amorphous Si₃N₄ surface with 4.3 NH₂ nm⁻² and 4.3 NH nm⁻², reaction N-H* + Ru(EtCp)2 → N-Ru(EtCp)* + EtCpH (Ru(EtCp)2 = bis(ethylcyclopentadienyl)ruthenium) at a full inhibitor layer of acetic acid (bound by AcOH + NH2* → C2H3O2* + NH3; 4.3 per nm²), 1.16 nm² surface unit cell by r2SCAN+rVV10 (remark: not checked against measurements; a spectator ligand has slipped on or left its metal; its edge-sharing tetrahedra may be unusually reactive; one patch of a glass that a learned potential made; the slab has a lower form) → transition-state energy (relative to the separated reactants) 2.22 eV, activation barrier (from the adsorbed state) 3.08 eV, shift of the transition-state energy by the inhibitor (inhibited less uninhibited surface, each at its best site) 0.61 eV
a-HfO₂ slab with 6.7 surface OH per nm², reaction O-H* + Ru(tmm)(CO)3 → O-Ru(CO)3(tmm·H)* (Ru(tmm)(CO)3 = tricarbonyl(trimethylenemethane)ruthenium) at a full inhibitor layer of (dimethylamino)trimethylsilane (bound by SiMe3(NMe2) + H* → SiC3H9* + C2H7N; 2.5 per nm²), less one molecule per cell,, 1.19 nm² surface unit cell by HSE06-D3(BJ)//r2SCAN+rVV10 (remark: not checked against measurements; one patch of a glass that a learned potential made) → transition-state energy (relative to the separated reactants) 1.17 eV, activation barrier (from the adsorbed state) 2.08 eV, shift of the transition-state energy by the inhibitor (inhibited less uninhibited surface, each at its best site) 0.78 eV, reaction energy (from the separated reactants to the adsorbed products) -0.10 eV
a-SiO₂ slab with 4.1 surface OH per nm², reaction O-H* + HfCl4 → O-HfCl3* + HCl at a full inhibitor layer of CF3COOH (bound by CF3COOH + OH* → C2O2F3* + H2O; 3.4 per nm²), 1.45 nm² surface unit cell by r2SCAN+rVV10 (remark: not checked against measurements; one patch of a glass that a learned potential made; the slab has a lower form) → transition-state energy (relative to the separated reactants) 0.50 eV, activation barrier (from the adsorbed state) 1.27 eV, shift of the transition-state energy by the inhibitor (inhibited less uninhibited surface, each at its best site) 1.23 eV, reaction energy (from the separated reactants to the adsorbed products) 0.47 eV, reaction energy (from the separated reactants to the separated products) 0.49 eV
bare W(110), reaction MoCl5 → MoCl4* + Cl* at a full inhibitor layer of trimethylamine (bound by NMe3 → C3H8N* + ½ H2; 3.4 per nm²), 1.48 nm² cell by optB88-vdW//r2SCAN+rVV10 (remark: not checked against measurements) → transition-state energy (relative to the separated reactants) -3.25 eV, activation barrier (from the adsorbed state) 0.25 eV, shift of the transition-state energy by the inhibitor (inhibited less uninhibited surface, each at its best site) 2.74 eV, reaction energy (from the separated reactants to the adsorbed products) -3.21 eV
bare Ru(0001), reaction [C4H7O]* + Hf(OtBu)4 → OtBu* + [C4H7O]Hf(OtBu)3* (Hf(OtBu)4 = tetrakis(tert-butoxo)hafnium) at a full inhibitor layer of butanal (bound by butanal → C4H7O* + ½ H2; 3.8 per nm²), 1.57 nm² cell by rev-vdW-DF2//r2SCAN+rVV10 (remark: not checked against measurements; from a constrained structure, not a true saddle) → transition-state energy (relative to the separated reactants) 3.07 eV, activation barrier (from the adsorbed state) 3.98 eV
a-Al₂O₃ slab with 7.2 surface OH per nm², reaction [C11H19O2]* + Mo(CO)6 → [C11H19O2]Mo(CO)5* + CO at a full inhibitor layer of 2,2,6,6-tetramethyl-3,5-heptanedione (enol) (bound by Hthd + OH* → C11H19O2* + H2O; 1.8 per nm²), 1.11 nm² surface unit cell by r2SCAN+rVV10 (remark: not checked against measurements; one patch of a glass that a learned potential made; the slab has a lower form) → transition-state energy (relative to the separated reactants) 1.53 eV, activation barrier (from the adsorbed state) 1.93 eV, reaction energy (from the separated reactants to the adsorbed products) 0.95 eV, reaction energy (from the separated reactants to the separated products) 1.13 eV